DFT results

Task: estimate the rev-vdW-DF2 result for the elementary step SiF2N(CH3)2* → N(CH3)2* + SiF2* on Ti5Si3(0001) with mixed Si/Ti termination (remark: this method missed its lab check; the program warned about an electronic state; the barrier may be too low, as DFT didn't follow the whole path).
Answer: forward activation barrier from the adsorbed reactant 1.22 eV